DFT results

CCSD(T)//ωB97X-D3(BJ) gives the gas-phase dissociative electron attachment e⁻ + RhCp(CO) → Rh(CO)⁻ + Cp (remark: not checked against measurements; some of this molecule's thresholds have a large triples correction; a ground state's spin is unsure) a thermochemical threshold energy at 0 K of 1.76 eV.

RPBE + Boltzmann transport with electron-phonon scattering predicts that YAuPb (F-43m) (remark: the same calculation in r2SCAN missed its lab check on Hall coefficients for a constant mean free path; it has a gap, or nearly one, in some functional, so may be no metal; may not be converged; the functionals disagree on the Hall coefficient's sign) has an ordinary weak-field Hall coefficient at 295 K (negative if electron-like) of 17.6 ×10⁻¹⁰ m³/C and a phonon-limited Hall mobility at 295 K of 11 cm²/(V s).

transition-state theory on HSE06-D3(BJ)//r²SCAN+rVV10 predicts that MoO2Cl2 adsorbed on a full inhibitor layer of bis(dimethylamino)dimethylsilane (bound by SiMe2(NMe2)2 + H* → SiC4H12N* + C2H7N; 3.1 per nm²), less one molecule per cell, on amorphous Ta2O5 with 4.7 OH per nm² (1.27 nm² cell) (remark: not checked against measurements; a better pose may have been missed; one patch of a glass that a learned potential made; the slab has a lower form; with estimated vibrations) has a log10 of the rate constant of molecular desorption in s⁻¹ (250 °C) of 12.3.

HSE06 + transition-state theory with a kT/h prefactor predicts that oxygen vacancy near the a-HfO2/a-In3GaZn2O8 interface (1.4 Å into the amorphous HfO2 from interface 2, total charge 0, reaction: the O vacancy + H2 → 2 H on its cations) (remark: one path at one site in one model; not checked against measurements) has a log10 of the zero-point-corrected forward rate per second (at 125 °C) of 10.6, a log10 of the zero-point-corrected forward rate per second (at 400 °C) of 11.8, a log10 of the zero-point-corrected reverse rate per second (at 125 °C) of -3.8 and a log10 of the zero-point-corrected reverse rate per second (at 400 °C) of 3.3.